Calculations on the band of the O-H stretch of OH bonded to Hf (the 2nd highest in wavenumber of 3 such; one mode per cell) at the reacting site before the step Hf-O-H* + ZnEt2 → Hf-O-ZnEt* + C2H6 (earlier: HfCl4 binds at O-H and loses Cl as HCl, then H2O replaces the grafted group's Cl with OH, releasing HCl (three times)) on α-cristobalite SiO₂(101) with a single-silanol density of 4.9 nm⁻² (cell covering 1.6 square nanometres) with PBEsol (remark: not checked against measurements; rough, from few k-points) yield an integrated IR absorption intensity per cell, summed over both in-plane polarisations of 140 km/mol.